DFT results

Ta-Mo-Co compound Ta5Mo4Co in P4/mmm, (110) face, 4.5 Å film; MACE-MPA-0 (machine-learned potential); surface energy per unit area: 2.45 J/m^2
ordered Rb0.5K0.5PbI3 in R3, neutral point defect K_i, 30-atom cell, from the pure elements; MACE-MPA-0 (machine-learned potential); formation energy: -1.67 eV
Li4OBrCl in Cmcm; hybrid DFT (HSE06); cell volume per atom: 14.1 Å3/atom
Mg2Hg2PbGe3As8 in C2; MS2; calculated band-gap energy: 0.00 eV
ordered LaPdSi0.5Ge1.5 in Amm2; r2SCAN+SOC (remark: doubtful: it includes the strain energy of another functional's geometry); excess enthalpy over a mechanical mixture of Cmcm LaPdGe2 and Cmcm LaPdSi2: 14.33 meV atom⁻¹
Ba-Mg-Pb compound BaMgPb in P4/nmm; DFT (PBEsol); elastic stiffness constant C33: 48.15 GPa; elastic stiffness constant C44: 15.89 GPa; νH: 0.238; aggregate compressional wave velocity VP: 3.046 km s⁻¹; S-wave velocity of the polycrystalline material: 1.786 km s⁻¹; θD from elastic constants: 183.8 K
Ta2Co6B (tantalum cobalt boride) in Fm-3m, point defect N_B, 1 in 4; AM05; density of states N(E) averaged over approximately EF ± 0.4 eV: 0.594 states/eV per atom; M_tot per cell: 0.019 μB; largest on-site spin moment: 0.001 μB
Ca-Cu-Zn compound CaCu4Zn4 in I4/m, (101) face, 15.1 Å film; DFT (LDA); electron work function: 4.40 eV
ordered Ga0.2Al0.8N in I4/m, point defect Pb_Ga, 1 in 4; r2SCAN+rVV10; M_tot per cell: 1 μB; largest on-site spin moment: 0.217 μB
ScCoBN in P4/nmm; PET-OMat-S (machine-learned potential); bulk modulus B0: 208 GPa
SnGeSiO6 in P312; DFT (PBEsol); minimum optical phonon frequency ω_min at the Γ point (imaginary modes negative): 199.3 1/cm; orientationally averaged electronic relative permittivity εr,∞: 4.204; zero-frequency electronic refractive index (directional average): 2.050; birefringence n∥ − n⊥ relative to the optic axis: -0.034
Mg-Au-Ga compound MgAu2Ga in P63/mmc; r2SCAN+D3(BJ)+SOC; density of states N(E) averaged over approximately EF ± 0.4 eV: 0.206 states/eV per atom